First-principles data

[PBEsol] Ge₃HfO₈ in P2/m: average volume per atom = 10.2 A^3/atom